Calculated properties

DFT (PBE) gives t-lanthanum niobate ((001)-plane biaxial strain: +1.5%) (remark: doubtful) an electron band mass of 3.42 m_e.
AM05 gives MgLaYO4 in I4mm an electron band mass of 0.53 m_e.
PBE+D3(BJ) predicts that InGa3Te4 in P3m1 (remark: doubtful: the gap is so narrow that the bands may be inverted) has an electron band mass of 0.32 m_e.
TPSS gives VHf2NbO8 in I-4 an electron band mass of 1.47 m_e.
r2SCAN meta-GGA predicts that TiSiO4 in P21 (on the lattice of SiGeO4) (remark: doubtful) has an electron band mass of 4.82 m_e.
LAK predicts that YLuO3 in P3m1 ((0001)-plane biaxial strain: -3%) has an electron band mass of 0.60 m_e.
r2SCAN meta-GGA gives Mg5ZnS6 in Cmmm (remark: doubtful) an electron band mass of 0.43 m_e.
DFT (PBEsol) predicts that GdGa3O6 in Cm (lattice parameters set to InGa3O6 values) has an electron band mass of 0.28 m_e.
r2SCAN meta-GGA predicts that rock-salt magnesium sulfide has an electron band mass of 0.35 m_e.
PBE+D3(BJ) gives Mo4SSe7 in Cm (remark: doubtful) an electron band mass of 0.53 m_e.
optB88-vdW gives InGa7Se8 in P3m1 an electron band mass of 0.09 m_e.
DFT (PBE) predicts that Cs4BiTaCl12 in R-3m ((0001)-plane biaxial strain: +1%) (remark: doubtful: the result may have an error that comes from the set-up or the analysis) has an electron band mass of 5.29 m_e.
LDA+U gives α-quartz silica in P3_221 an electron band mass of 0.59 m_e. In experiments on SiO2 (amorphous), the electron mass is 0.5 m_e (film, tunnelling effective mass, thermally grown thin oxide, Fowler-Nordheim tunnelling).
AM05 predicts that LiCaP in P-62m has an electron band mass of 0.35 m_e.
optB86b-vdW gives Tl2PbSnIBr5 in Pmmm an electron band mass of 0.13 m_e.
DFT (PBE) predicts that HgIn2Se4 (mercury indium selenide) in I-4 has an electron band mass of 0.09 m_e.
DFT (PBE) gives HfZrO4 (HZO) in Pban an electron band mass of 0.87 m_e.
GLLB-SC predicts that a sheet of PbCdBr4 (-0.5% in-plane biaxial strain) has an electron band mass of 0.63 m_e.
DFT (PBE) gives Al5P3As2 in R3m an electron band mass of 0.33 m_e.
GFN1-xTB (tight binding) predicts that WMoS4 in P-6m2 (+2% uniaxial deformation along [11-20], cell otherwise fixed) (remark: doubtful: it relaxed to a cell whose proportions differ from the given one's by over 8%) has an electron band mass of 0.82 m_e.
DFT (PBE) gives Na2BiSbO6 in R3 ((0001)-plane biaxial strain: +2%) an electron band mass of 0.41 m_e.
DFT (PBE) predicts that Na5LiS6 in Amm2 (+2.4% equibiaxial strain in (010), other strain components zero) has an electron band mass of 0.37 m_e.
PBE+D3(BJ) gives CuGaCl4 in P2/m an electron band mass of 0.68 m_e.
r2SCAN meta-GGA gives LaLuSi2O7 in C2 (shear strain of +4.5% between the [100] and [010] directions) an electron band mass of 0.56 m_e.
DFT (PBE) gives Sn3GeO8 in P2 an electron band mass of 0.13 m_e.
r2SCAN+rVV10 gives LaBiAl2O6 in P42/mcm an electron band mass of 0.48 m_e.
GLLB-SC predicts that GaAlN2 in Cm ((100)-plane biaxial strain: -3.6%) has an electron band mass of 0.27 m_e.
PBE+D3(BJ) gives GeSi3O8 in C2 ((001)-plane biaxial strain: +1.6%) an electron band mass of 0.59 m_e.
rev-vdW-DF2 predicts that B2NAs in P-6m2 has an electron band mass of 0.33 m_e.
DFT (PBE) gives Al2PAs in R3m an electron band mass of 0.33 m_e.
rev-vdW-DF2 gives Sn7ZnO8 in Cm an electron band mass of 0.55 m_e.
DFT (PBE) gives HfZr3O8 in I-42m an electron band mass of 0.85 m_e.